We ran r2SCAN+rVV10 on a neutral Ge-on-Se antisite (site 3 of 5) in Ge8SSe7 in Cm (32-atom cell) and found that its mean outward shift of the defect site's first shell of neighbours is 0.022 Å and its largest shift of a host atom is 0.291 Å.

When a neutral P vacancy in Ti4P3 in I-43d (28-atom cell, P-rich) is calculated with PBEsol, the formation energy is 3.10 eV.

When a sheet of ScHf3Te8 in C2/m (2-layer) is calculated with r2SCAN+D3(BJ), the density of states within about 0.2 eV of the Fermi level is 0.236 states/eV per atom.

When Pd3AsSe (100) in C2/m (15.3-Å-thick slab) is calculated with OFR2, the work function is 4.72 eV.

We ran PBEsol on Sc2Fe2CSn2 (010) in C2/m (5.1-Å-thick slab) and found that its density of states within about 0.2 eV of the Fermi level is 0.753 states/eV per atom, its spin polarisation near the Fermi level is -21.12 % and its largest spin moment on one atom is 1.358 μB.

We ran HSE06+D3(BJ) on Cd substituting for In (site 2 of 2) in ε-InSe in P-6m2 (1 in 16) (remark: doubtful: it includes the strain energy of another functional's geometry) and found that its substitution energy is 1.06 eV.

We ran r2SCAN+SOC on Rh4Pt5Zn (110) in P4/mmm (5.8-Å-thick slab) and found that its work function is 5.26 eV.

When Cu2SiS3 (110) in Cmc21 (10.9-Å-thick slab) is calculated with PBEsol, the electron affinity is 4.34 eV.

When a sheet of In4Se3S in P2/m (2-layer) is calculated with r2SCAN+rVV10, the ionization potential is 6.00 eV.

When B20-type manganese monogermanide is calculated with PET-OMat-S (machine-learned potential), the volume is 13.7 Å³ per atom.

When Zr2TaSi2 (100) in P4/mbm (13.7-Å-thick slab) is calculated with HSE06, the density of states within about 0.2 eV of the Fermi level is 0.552 states/eV per atom.

We ran optB88-vdW on Cd(Ga) (next to 1 Au and 4 Te) in AuGaTe2 in P1 (1-in-8 replacement) (remark: doubtful: it includes the strain energy of another functional's geometry) and found that its substitution energy is 0.14 eV.